DFT results

a-InGaZnO4 model prepared by cooling at 270 K/ps, O atom (neighbours Zn at 1.90 Å (which has 4 O), Zn at 2.00 Å (4 O), Zn at 2.02 Å (5 O), Zn at 2.10 Å (4 O); 2.6 Å from the defect) at interstitial H (charge -1; as H on metal; nearest metals Zn at 1.7 Å, Zn at 1.7 Å, Zn at 2.4 Å, Zn at 2.5 Å and Zn at 3.0 Å) by HSE06 on r²SCAN geometries (remark: such values missed their lab check; a learned potential made the glass; usually not the lowest form at this charge) => ¹⁷O NMR quadrupolar coupling parameter C_Q 4.53 MHz, electric field gradient asymmetry parameter 0.33